| Crystal | Symmetry | Case | Theory | Remark | Result |
|---|---|---|---|---|---|
| AlB3N3P | Amm2 | - | HSEsol | - | theoretical bandgap energy 0.00 eV |
| AlB2N2As | P3m1 | - | DFT-LDA | doubtful: the gap is so narrow that the bands may be crossed or inverted | theoretical bandgap energy 0.02 eV |
| Pb2Sn2SeS3 | Cmmm | -0.5% axial strain in the [001] direction | MACE-MPA-0 (machine-learned potential) | - | average volume per atom 26.9 Å^3/atom |
| Ti3Co4 | I4/mmm | - | GAM | - | E_f -0.08 eV per atom |